Q: What does HSE06 on r²SCAN geometries give for an O atom (bonded to 1 In, 1 Ga and 1 Zn; 3.53 Å from the defect) at an O vacancy holding two H (charge +2; as one H on metal and a hydroxyl; the missing O was bonded to 3 Zn; nearest metals Zn at 1.8 Å, Zn at 2.2 Å, Zn at 2.5 Å, Zn at 3.2 Å and In at 3.7 Å) in a-InGaZnO4 obtained at a quenching rate of 270 K ps⁻¹ (remark: such values missed their lab check; a learned potential made the glass)?
A: The quadrupole coupling C_Q of ¹⁷O is 4.22 MHz.